We ran r2SCAN on r2SCAN+rVV10 geometries on a surface O atom (bonded to 2 Hf, and to Hf of the adsorbate; 0.6 Å below the adsorbate-free surface's top heavy atom) beside the adsorbed product of the step O-HfBr3* + H2O → O-HfBr2(OH)* + HBr (earlier: HfBr4 binds at O-H and loses Br as HBr) on hydroxylated monoclinic HfO₂(1̄11) surface (2.3 terminal OH/nm², 2.3 bridging OH/nm²) (at a coverage of 0.76/nm²) (remark: the product may have lower forms) and found that its Bader charge of O (ground state) is -1.28 e and its Bader charge of O (with the core hole, counting its charge) is -0.78 e.
When an isolated pair of neutral H and Ne atoms (lowest electronic state found, the interaction energy over the bare nuclei's repulsion) is calculated with scalar-relativistic r2SCAN (remark: not checked against measurements), the screening function (0.6 Å apart) is 0.0582, the screening function (0.7 Å apart) is 0.0424, the screening function (0.8 Å apart) is 0.0336, the screening function (0.9 Å apart) is 0.0278, the screening function (1 Å apart) is 0.0231 and the screening function (1.1 Å apart) is 0.0189.
When the NH(ads) layer on hex-MoSi₂(101̄1) (Si-term.) (supercell area of 1.07 nm²) is calculated with r2SCAN+rVV10//rev-vdW-DF2 (remark: not checked against measurements; the surface itself rearranges; lies above a mixture of thinner and denser layers in rev-vdW-DF2), the mean formation energy per adsorbate (14.1 per nm², against NH3(g) and H2(g)) is -0.45 eV.
When a pair made of a Ga-site vacancy and a Sn-for-In substitution in InGaZnO₄ (P2/m, no. 10) (q = -2 defect on the In lattice site with d(In–O) = 2.17–2.23 Å (×6), Ga/Zn row-ordered model) is calculated with DFT (r2SCAN), the Bader charge of O (one atom 3.8 Å from the defect's centre) is -1.31 e, the Bader charge of Ga (one atom 4.0 Å from the defect's centre) is 1.93 e, the Bader charge of O (one atom 4.3 Å from the defect's centre) is -1.29 e and the Bader charge of Zn (mean over 2 atoms 4.6 Å from the defect's centre) is 1.34 e.
When the reaction N-H* + MoO2Cl2 → N-MoO2Cl* + HCl at a full inhibitor layer of acetic acid (bound by AcOH + NH2* → C2H3O2* + NH3; 4.3 per nm²) on non-crystalline Si₃N₄ with 4.3 surface NH₂ and 4.3 surface NH per square nanometer (in-plane cell area 1.16 nm², pressure of the gas 10 Pa) is calculated with transition-state theory on r2SCAN+rVV10 (remark: not checked against measurements; its edge-sharing tetrahedra may be unusually reactive; one patch of a glass that a learned potential made; the slab has a lower form; with estimated vibrations), the log10 of the net rate per site in s⁻¹, ignoring competing reactions (250 °C) is -4.2, the log10 of the net rate per site in s⁻¹, ignoring competing reactions (400 °C) is -3.3 and the log10 of the net rate per site in s⁻¹, ignoring competing reactions (550 °C) is -2.7.
When the reaction [C5H9O2]* + HfCp(NMe2)3 → NMe2* + [C5H9O2]Hf(C5H5)(NMe2)2 (HfCp(NMe2)3 = (cyclopentadienyl)tris(dimethylamido)hafnium) at a full inhibitor layer of pivalic acid (bound by tBuCOOH + OH* → C5H9O2* + H2O; 2.8 per nm²) on amorphous SiO₂ with 4.1 OH/nm² (in-plane cell area 1.45 nm², pressure of the gas 10 Pa) is calculated with transition-state theory on r2SCAN+rVV10 (remark: not checked against measurements; a spectator ligand has slipped on or left its metal; one patch of a glass that a learned potential made; the slab has a lower form; with estimated vibrations), the log10 of the net rate per site in s⁻¹, ignoring competing reactions (150 °C) is -25.7, the log10 of the net rate per site in s⁻¹, ignoring competing reactions (250 °C) is -22.0 and the log10 of the net rate per site in s⁻¹, ignoring competing reactions (350 °C) is -19.4.
When a pair made of a Zn-site vacancy and an In-for-Zn substitution in ZnO (charge +1, spin 1, about Cs symmetry, nucleus: O with 3 Zn at 2.00 to 2.02 Å, with the most spin, mean of 2 alike) is calculated with hybrid DFT (HSE06), the isotropic ¹⁷O hyperfine coupling a is -27.2 MHz, the axial ¹⁷O hyperfine coupling b (A∥ = a + 2b) is -63.4 MHz, the quadrupole coupling eQVzz/h of ¹⁷O is -13.4 MHz, the field-gradient asymmetry η is 0.01, the net spin on the atom (in its Voronoi cell) is 0.869 electrons and the net s spin on the atom (in its PAW sphere) is 0.013 electrons.
When monoclinic (P21/c) HfO2 with Gd on 12.5% of the cation sites, Si on 6.25% of the cation sites and compensating vacancies on 3.12% of the O sites (stress-free, one quasi-random Hf26Gd4Si2O62 cell) is calculated with DFT (LDA) (remark: not checked against measurements), the mean optical permittivity is 4.75.
We ran LAK on r2SCAN geometries on an In atom (bonded to 5 O; to 6 O without the defect; 2.84 Å from the defect) at an O vacancy (charge +2; the missing O was bonded to 4 In; nearest metals In at 2.1 Å, In at 2.2 Å, In at 2.4 Å, In at 2.8 Å and Zn at 3.0 Å) in amorphous indium-zinc oxide (1:2 In:Zn) (remark: such values missed their lab check, which had only other elements; a learned potential made the glass; includes a lasting rearrangement of the glass) and found that its quadrupole coupling C_Q of ¹¹⁵In is 166 MHz.
When the Nb(NH₂)₂ + O⁻ channel of DEA to gaseous NbO(NH₂)₂ is calculated with CCSD(T)//ωB97X-D3(BJ) (remark: not checked against measurements; some of this molecule's thresholds have a large triples correction), the thermochemical threshold energy at 0 K is 6.59 eV.
We ran r2SCAN ΔSCF on r2SCAN+rVV10 geometries on an N atom (bonded to H and 2 C, and to Mo of the surface) of intact adsorbed HNMe2 on pristine Mo(110) (at a coverage of 0.89/nm²) (remark: not checked against measurements) and found that its core-level N 1s binding-energy shift (relative to N bonded to H and 2 C in gaseous HNMe2, after adding the adsorbate-free surface's work function) is -0.15 eV, its initial-state part of the N 1s shift (relative to N bonded to H and 2 C in gaseous HNMe2, after adding the adsorbate-free surface's work function) is 2.82 eV and its final-state (screening) part of the N 1s shift (relative to N bonded to H and 2 C in gaseous HNMe2, after adding the adsorbate-free surface's work function) is -2.97 eV.
When a single Mo adatom on Ru(0001) under 1.5% of biaxial compression is calculated with r2SCAN+rVV10, the distance to the nearest Ru atom (at its lowest site) is 2.33 Å, the height above the clean surface's outermost atom (at its lowest site) is 1.76 Å, the Bader charge (at its lowest site) is 0.52 e, the magnitude of its Hirshfeld spin moment (at its lowest site) is 0.00 μB and the energy in the hcp hollow less that in the fcc hollow is -0.490 eV.
We ran LAK on r2SCAN geometries on an O atom (bonded to 4 In at 2.12 to 2.42 Å) in amorphous indium-gallium oxide (1:1 In:Ga) (defect-free, melt-quenched sample 4) (remark: such values missed their lab check; a learned potential made the glass) and found that its quadrupole coupling C_Q of ¹⁷O is 1.66 MHz.
We ran hybrid DFT (HSE06) on interstitial B in BN (F-43m) (charge +2, spin 1/2, about C3v symmetry, nucleus: N with 4 B at 1.54 to 1.58 Å, 3.54 Å from the atom with the most spin, mean of 3 alike) (remark: this charge is never the stable one) and found that its isotropic ¹⁴N hyperfine coupling a is 5.43 MHz, its axial ¹⁴N hyperfine coupling b (A∥ = a + 2b) is 0.23 MHz, its quadrupole coupling eQVzz/h of ¹⁴N is 0.20 MHz, its field-gradient asymmetry η is 0.56, its net spin on the atom (in its Voronoi cell) is 0.004 electrons and its net s spin on the atom (in its PAW sphere) is 0.002 electrons.
We ran harmonic transition-state theory on RPBE//rev-vdW-DF2 on the reaction cyclo[CCHCHCHCHCH]* + O* → cyclo[CCCHCHCHCH]* + OH* on Ir(111) and found that its log10 of the forward rate constant in s⁻¹ (200 °C, per site at unit coverages) is -2.4, its log10 of the forward rate constant in s⁻¹ (300 °C, per site at unit coverages) is 0.4, its log10 of the forward rate constant in s⁻¹ (400 °C, per site at unit coverages) is 2.4 and its log10 of the backward rate constant in s⁻¹ (300 °C, per site at unit coverages) is -1.6.
We ran HSE06-D3//r2SCAN+rVV10 on tricarbonyl(1,3-cyclohexadiene)ruthenium adsorbed on bare Cu2O(111) (non-dissociative adsorption, θ = 0.81 nm⁻²) (remark: not checked against measurements; a bond of the surface opens) and found that its adsorption energy (negative if bound) is -1.84 eV.
When the gas-phase protolysis Ni(CH2CHCH2)Cp + HCOOH → Ni(HCOO)Cp + CH3CHCH2 is calculated with r2SCAN-D4//ωB97X-D3(BJ) (remark: the same calculation in ωB97M-V missed its lab check on activation energies; spin-contaminated; part of the path wasn't followed, so the barrier may be higher), the activation enthalpy at 298 K (from separated reactants, singlet path) is 48.5 kJ/mol.
We ran DFT (r2SCAN) on a Si dangling bond (backed by three Si, a model of the Pb1 centre) near the interface of interface model 2 of SiO₂ on Si(001) (1.1 Å into the Si from interface 2, total charge -1, reaction: Si-H + H in a bond of the channel → bare Si + H2) (remark: one path at one site in one model; the bonds that change differ from those named; the same calculation in HSE06 missed its lab check) and found that its energy of the initial state relative to the neutral dangling bond alone, H2 in the gas and an electron at the conduction edge of Si is 0.37 eV, its energy of the transition state relative to the neutral dangling bond alone, H2 in the gas and an electron at the conduction edge of Si is 0.99 eV and its energy of the final state relative to the neutral dangling bond alone, H2 in the gas and an electron at the conduction edge of Si is 0.33 eV.
We ran PBE0-D3(BJ) on r2SCAN+rVV10 geometries on one Kr atom in amorphous SiBCN with 8% H (modelled as Si28B24N54C8H10) (at one cell's bottleneck, in a ring of 8 Si, 3 B and 11 N atoms, centred 1.94 Å from the nearest atom of the undisturbed glass, closest contact Kr to H 2.37 Å) (remark: not checked against measurements; the glass is a bond-switching model; counted from a lower form of the glass) and found that its barrier to diffusion (highest point of the easiest path through the glass, relative to the lowest site) is 2.32 eV.
We ran transition-state theory on rev-vdW-DF2//r2SCAN+rVV10 on the reaction Ta(NMe2)5 → C10H29N5Ta* + H* (by C-H scission; Ta(NMe2)5 = pentakis(dimethylamido)tantalum) at a full inhibitor layer of butanethiol (bound by BuSH → C4H9S* + ½ H2; 6.1 per nm²), less one molecule per cell, on bare Cu(111) (1.48 nm² cell, gas at 10 Pa) (remark: not checked against measurements; a surface atom is drawn up, over an unknown barrier; from a constrained structure, not a true saddle; with estimated vibrations) and found that its log10 of the rate constant of the reaction from the adsorbed state in s⁻¹ (250 °C) is -17.1.
We ran DFT-PBEsol on Cu_2 cluster on 1L-MoTe₂ (unreacted on the surface) (remark: the same calculation in r2SCAN+rVV10 missed its lab check) and found that its energy of the heaped or upright form less the flat-lying form is 0.14 eV.
When the gas-phase formation of Ta(CH₃O)I₄ and HI from TaI₅ and CH₃OH by protonolysis is calculated with CCSD(T)//ωB97X-D3(BJ) (remark: the same calculation in ωB97M-V missed its lab check on transition metals' reaction enthalpies), the reaction enthalpy at 298 K is -55.2 kJ/mol.
We ran rev-vdW-DF2 on a layer of P adatoms on Si-terminated IrSi (011) (axes b < a < c) (supercell area of 1.57 nm²) (remark: lies above a mixture of thinner and denser layers in rev-vdW-DF2) and found that its work function (2.5 per nm²) is 4.96 eV, its mean Bader charge per adsorbate (2.5 per nm²) is -0.55 e, its work function (12.7 per nm²) is 5.10 eV and its mean Bader charge per adsorbate (12.7 per nm²) is -0.13 e.
When an In atom (bonded to 6 O at 2.12 to 2.39 Å) in amorphous In-Zn oxide (In:Zn = 5:1) (defect-free, quenched sample 2) is calculated with DFT (r2SCAN) (remark: such values missed their lab check, which had only other elements; a learned potential made the glass), the quadrupole coupling C_Q of ¹¹⁵In is 222 MHz and the field-gradient asymmetry η is 0.38.